Formula & Space group & Case & Functional & Remark & Result \\
\hline
hafnium dioxide & Pca2$_1$ & substitutional F on the O site complexed with substitutional C on the O site, charge 0, spin 1/2, on the O site with 3 Hf at a mean 2.10 Å and the O site with 4 Hf at a mean 2.18 Å, about C1 symmetry, nucleus: F with 3 Hf at 2.19 to 2.29 Å and 1 O at 2.44 Å, part of the defect, 2.79 Å from the atom with the most spin & r2SCAN on HSE06 geometries & this charge is never the stable one; the electron may be partly the host's own; in a test radical the isotropic part was over 25% off the all-electron value & ¹⁹F isotropic hyperfine interaction A$_{iso}$ -6.78 MHz; anisotropic ¹⁹F hyperfine constant b (A∥ = a + 2b) 3.15 MHz \\
theta-aluminium oxide & C2/m & substitutional Ga on the Al site complexed with substitutional F on the O site, charge 0, spin 1/2, on the Al site with 4 O at a mean 1.77 Å and the O site with 3 Al at a mean 1.83 Å, about Cs symmetry, nucleus: F with 2 Al at 1.85 Å, part of the defect, 2.21 Å from the atom with the most spin & DD-PBE0 on HSE06 geometries & this charge is never the stable one & ¹⁹F isotropic hyperfine interaction A$_{iso}$ 1520 MHz; anisotropic ¹⁹F hyperfine constant b (A∥ = a + 2b) 113 MHz; spin-up minus spin-down electron count in the atom's Voronoi cell 0.123 electrons \\